Crystal; Space group; Method; Hole mass (along b) [m_e]; Hole mass (along c) [m_e]; Hole mass (along a) [m_e]
Cs2MgSe2; Ibam; r2SCAN+rVV10; 1.2; 1.3; 2.8